First-principles data

We ran DFT-r2SCAN on Hf3ScN [Pmn2_1, #31] and found that its K0 is 120 GPa. We ran r2SCAN+rVV10 on ZnHgSe2 [P-4m2, #115] and found that its r2SCAN-BTE phonon thermal conductivity at 300 K, maximised over all directions is 1.75 W/mK. We ran DFT-PBEsol on Ta2ZrC3 [P-3m1, #164] and found that its G-modulus is 216 GPa and its Young's modulus E is 525 GPa. We ran DFT-PBEsol on the (100) face of TlCaSr [Pnma, #62] and found that its surface formation energy is 0.60 J/m². When Ir3Ba4O10 [Cmce, #64] is calculated with DFT-r2SCAN, the K0 is 108 GPa. We ran DFT-r2SCAN on the (110) face of Ga3InN4 [Pmn2_1, #31] and found that its surface formation energy is 1.78 J/m². When SrSb3 [C2/m, #12] is calculated with Eliashberg theory (on r2SCAN's linear response, with PBEsol's spin-orbit correction), the r2SCAN electronic specific heat coefficient γ, including any spin-orbit correction is 1.93 mJ/(mol K²), the anisotropic Migdal–Eliashberg critical temperature Tc (r²SCAN, SOC-corrected where applicable) is 0.0 K, the total EPC strength is 0.30, the Tc (iso. Eliashberg, r2SCAN, incl. any SOC correction) is 0.0 K, the λ⟨ω²⟩ (r2SCAN, with any SOC correction) is 34 meV² and the logarithmically averaged phonon energy ħω_log is 7.7 meV. We ran DFT-r2SCAN on alpha-GaPO4 [P3_121, #152] and found that its κ_lat along the a axis at 300 K from the phonon Boltzmann equation in r2SCAN is 2.43 W/mK, its b-axis lattice thermal conductivity at 300 K from the Boltzmann transport equation with r2SCAN is 2.43 W/mK, its c-axis κ_lat at 300 K from first-principles Boltzmann transport (r²SCAN) is 4.55 W/mK, its Λ50 at 300 K (phonon BTE, r2SCAN) is 27.2 nm, its mean κ_lat at 300 K with no phonon–isotope scattering (r2SCAN phonon BTE) is 3.14 W/mK and its four-phonon scattering fraction for heat-carrying modes at 300 K from the Boltzmann transport equation with r2SCAN is 38.7 %.